## ZnAl2Te4 (space group Fd-3m)
r²SCAN+rVV10 results
VB1–VB2 splitting: 0.23 eV

## Y6P2TeSe3 (space group C2/m)
HSE results
computed electronic band gap: 0.00 eV